At the r²SCAN level, a neutral O vacancy in ZrGeO4 in I41/a, #88 shows a total magnetic moment change ΔM upon vacancy formation of 0.00 μ_B.
According to r²SCAN, LaYCu4 in Immm has a magnetic moment per atom of 0.00 μ_B/atom.
According to HSE06, with the vacuum from r2SCAN+rVV10, delafossite CuGaO2(01-12) surface has an ionization energy I from DFT-HSE06 of 5.80 eV and an electron affinity χ of the lowest-energy surface calculated with HSE06 of 3.24 eV.
According to diode avalanche simulation with ionisation coefficients from HSE06-matched PBE bands and PBE phonons, a 1-µm-thick Ga2AsP layer doped at 1 × 10¹⁵ cm⁻³ has a reverse breakdown voltage VBR of 43.5 V.
At the r²SCAN level, Cs2W2O7 in C2/c, #15 shows a magnetic moment per atom of 0.00 μ_B/atom.
At the r2SCAN solubilities by mass action, with pair-diffusion equations level, an annealed (700 °C, 1.2 s) Ge stack of 31 nm with Ga at 3×10²⁰ per cm³ atop a substrate with Sb at 1×10¹⁷ per cm³ shows an active dopant concentration at the surface of 29.9 10¹⁹ cm⁻³.
At the r2SCAN+rVV10 level, Pd7Au2Bi in C2/m shows a density ρ of 13.96 g/cc, an E_coh of 4.30 eV per atom and a total density of states (TDOS) at EF of 0.50 per eV per atom.
According to r²SCAN, CsNa3O2 in R3m has a formation energy per atom of -1.24 eV per atom.
According to r2SCAN+rVV10, 3R-AgCoO2(01-12) surface has a depth of the valence band maximum below the vacuum level in semilocal DFT of 5.23 eV and a semi-local DFT electron affinity (EA) of 4.17 eV.
At the r²SCAN level, Na2TiTeO6 in P-31c, #163 shows a magnetic moment per atom of 0.00 μ_B/atom.
According to PBEsol, Si: the Si(001) surface with 2 F and 2 O added, structure 11ba90 has an E − E_initial of -0.12 eV.
According to RPBE, the (201) surface of Tm2Cu2In in P4/mbm has a hydrogen adsorption energy calculated with the RPBE functional of -0.61 eV, an E_ads of CH3 (RPBE) of 0.44 eV and a difference in adsorption energy (H minus CH3) calculated with the RPBE functional of -1.05 eV.